With CCSD(T)//ωB97X-D3(BJ), we obtain for the dissociative attachment of a free electron to GeClBr2 (gas phase, products GeBr2⁻ and Cl) (remark: not checked against measurements) a thermochemical onset at 0 K of 0.34 eV.
Calculations on the gas-phase dissociative electron attachment e⁻ + RuH2(CO) → RuH(CO) + H⁻ with PBE0-D3(BJ)//ωB97X-D3(BJ) (remark: not checked against measurements) yield a thermochemical onset at 0 K of 2.20 eV.
With B2GP-PLYP-D3(BJ)//ωB97X-D3(BJ), we obtain for the reaction GaBrI(g) + e⁻ → GaI⁺(g) + Br(g) + 2e⁻ (remark: not checked against measurements) a thermochemical onset at 0 K of 10.69 eV.
With PBE0-D3(BJ)//ωB97X-D3(BJ), we obtain for the formation of the Se(CF3)⁺/H⁻ ion pair in electron collisions with free SeH(CF3) molecules (remark: not checked against measurements) a thermochemical onset at 0 K of 12.51 eV.
Calculations on the dissociative attachment of a free electron to TaCl4 (gas phase, products TaCl3⁻ and Cl) with ωB97M-V//ωB97X-D3(BJ) (remark: not checked against measurements; a ground state's spin is unsure) yield a thermochemical onset at 0 K of 3.00 eV.
Calculations on the gas-phase dissociative ionization e⁻ + SiMe(OSiH3) → Si(OSiH3) + CH3⁺ + 2 e⁻ with B2GP-PLYP-D3(BJ)//ωB97X-D3(BJ) (remark: not checked against measurements) yield a thermochemical onset at 0 K of 12.84 eV.
With PBE0-D3(BJ)//ωB97X-D3(BJ), we obtain for the ionizing electron–Ni(C2H4)(CO)3 collision producing Ni(CO)3 + C2H4⁺ + 2e in the gas phase (remark: not checked against measurements) a thermochemical onset at 0 K of 10.91 eV.
With PBE0-D3(BJ)//ωB97X-D3(BJ), we obtain for the gas-phase dissociative ionization e⁻ + SiCl(OH)3 → SiCl(OH)2⁺ + OH + 2 e⁻ (remark: not checked against measurements) a thermochemical onset at 0 K of 12.76 eV.
With B2GP-PLYP-D3(BJ)//ωB97X-D3(BJ), we obtain for the ionizing electron–AlBr3(C2H4) collision producing AlBr3 + C2H4⁺ + 2e in the gas phase (remark: not checked against measurements) a thermochemical onset at 0 K of 10.78 eV.
Calculations on the gas-phase dissociative ionization e⁻ + dmap → CH2NMe2 + MeCHO⁺ + 2 e⁻ (parent molecule: 1-dimethylamino-2-propoxyl radical) with B2GP-PLYP-D3(BJ)//ωB97X-D3(BJ) (remark: not checked against measurements) yield a thermochemical onset at 0 K of 9.98 eV.
Calculations on the gas-phase dissociative ionization e⁻ + GaMe2(NMe2) → GaMe2⁺ + NMe2 + 2 e⁻ with B2GP-PLYP-D3(BJ)//ωB97X-D3(BJ) (remark: not checked against measurements) yield a thermochemical onset at 0 K of 9.35 eV.
With r2SCAN-D4//ωB97X-D3(BJ), we obtain for the gas-phase dissociative ionization e⁻ + Ti(SiH3)(OMe)3 → Ti(OMe)3 + SiH3⁺ + 2 e⁻ (remark: not checked against measurements) a thermochemical onset at 0 K of 10.44 eV.
With ωB97M-V//ωB97X-D3(BJ), we obtain for the gas-phase ion-pair formation e⁻ + TMDSO → (CH3)2SiHOSi(CH3)2⁺ + H⁻ + e⁻ (parent molecule: 1,1,3,3-tetramethyldisiloxane) (remark: not checked against measurements) a thermochemical onset at 0 K of 8.99 eV.
With CCSD(T)//ωB97X-D3(BJ), we obtain for the ionizing collision of an electron with a free SnCl2Br molecule producing SnClBr + Cl⁺ + 2e (remark: not checked against measurements) a thermochemical onset at 0 K of 14.72 eV.
Calculations on the gas-phase ion-pair formation e⁻ + SnMe2(NMe2) → SnMe(NMe2)⁺ + CH3⁻ + e⁻ with B2GP-PLYP-D3(BJ)//ωB97X-D3(BJ) (remark: not checked against measurements) yield a thermochemical onset at 0 K of 8.68 eV.
Calculations on the gas-phase dissociative electron attachment e⁻ + PdCp(NH2) → PdCp⁻ (rearranged) + NH2 with r2SCAN-D4//ωB97X-D3(BJ) (remark: not checked against measurements) yield a thermochemical onset at 0 K of 1.12 eV.
With r2SCAN-D4//ωB97X-D3(BJ), we obtain for the gas-phase DEA channel AgCl(C2H4) + e⁻ → Ag(C2H4)⁻ (as loosely bound fragments) + Cl (remark: not checked against measurements) a thermochemical onset at 0 K of 3.18 eV.
With CCSD(T)//ωB97X-D3(BJ), we obtain for the fragmentation of an isolated SeH(NH2) molecule into SeH⁻ and NH2 upon electron attachment (remark: not checked against measurements) a thermochemical onset at 0 K of 0.20 eV.
Calculations on the gas-phase ion-pair formation e⁻ + Ge(OH)(dmap) → Ge(OH)⁻ + dmap⁺ (rearranged) + e⁻ (dmap: 1-dimethylamino-2-propoxo) with B2GP-PLYP-D3(BJ)//ωB97X-D3(BJ) (remark: not checked against measurements) yield a thermochemical onset at 0 K of 8.75 eV.
With ωB97M-V//ωB97X-D3(BJ), we obtain for the gas-phase dissociative ionization e⁻ + GeCl2(OEt) → GeCl(OEt) + Cl⁺ + 2 e⁻ (remark: not checked against measurements) a thermochemical onset at 0 K of 14.78 eV.
With B2GP-PLYP-D3(BJ)//ωB97X-D3(BJ), we obtain for the cleavage of gaseous (InI3)2 into the monomer anion InI3⁻ and a neutral InI3 monomer upon electron capture (remark: not checked against measurements) a thermochemical onset at 0 K of -1.13 eV.
With PBE0-D3(BJ)//ωB97X-D3(BJ), we obtain for the gas-phase dissociative ionization e⁻ + GaBr3(SMe2) → GaBr3⁺ + Me2S + 2 e⁻ (remark: not checked against measurements) a thermochemical onset at 0 K of 11.38 eV.
With PBE0-D3(BJ)//ωB97X-D3(BJ), we obtain for the gas-phase dissociative ionization e⁻ + Cu(nacnac)(CO) → Cu(CO) + nacnac⁺ (rearranged) + 2 e⁻ (nacnac: N,N'-dimethyl-2,4-pentanediiminato) (remark: not checked against measurements) a thermochemical onset at 0 K of 8.64 eV.
With r2SCAN-D4//ωB97X-D3(BJ), we obtain for the gas-phase ion-pair formation e⁻ + GeCl2(PMe3) → GeCl2⁻ + PMe3⁺ + e⁻ (remark: not checked against measurements) a thermochemical onset at 0 K of 7.20 eV.